[DFT-LDA] CaHfN2 [#166]: calculated direct gap Eg,dir = 1.062 eV
[GW (G₀W₀@r2SCAN)] BrClH2K4 [#10], at a pressure of 8 GPa: calculated direct gap Eg,dir = 7.344 eV